compound  case  functional  remark  result
amorphous InGaO_x (In/Ga = 1/5)  Ga atom (bonded to 4 O at 1.83 to 1.89 Å), defect-free quenched configuration #8  r2SCAN with semicore states  such values missed their lab check; a learned potential made the glass  quadrupole coupling C_Q of ⁷¹Ga 31.8 MHz
Ga$_2$O$_3$ in the amorphous phase  Ga atom (bonded to 6 O at 1.95 to 2.13 Å), defect-free quenched configuration #5  r2SCAN with semicore states  such values missed their lab check; a learned potential made the glass; the sign means little, as η is near 1  quadrupole coupling C_Q of ⁷¹Ga -4.7 MHz
amorphous InGaO_x (In/Ga = 1/1)  Ga atom (neighbours O at 1.86, 1.87, 2.00 and 2.03 Å; H at 1.65 Å; nearest metal In at 3.05 Å; 1.65 Å from the defect) at an O vacancy holding one H (charge +1; as H on metal; the missing O was bonded to 1 In and 2 Ga; nearest metals Ga at 1.9 Å, In at 2.2 Å, Ga at 2.4 Å, Ga at 2.9 Å and Ga at 3.5 Å)  HSE06 on r2SCAN geometries  such values missed their lab check; a learned potential made the glass  quadrupole coupling C_Q of ⁷¹Ga 19.9 MHz; field-gradient asymmetry η 0.75
amorphous Ga-Zn oxide (Ga:Zn = 2:1)  Ga atom (bonded to 4 O; 2.74 Å from the defect) at interstitial H (charge -1; as a hydroxyl; nearest metals Zn at 2.3 Å, Ga at 2.4 Å, Ga at 2.5 Å, Ga at 2.7 Å and Ga at 2.8 Å)  HSE06 on r2SCAN geometries  such values missed their lab check; a learned potential made the glass; metals trap two of the electrons; includes a lasting rearrangement of the glass  quadrupole coupling C_Q of ⁷¹Ga 31.1 MHz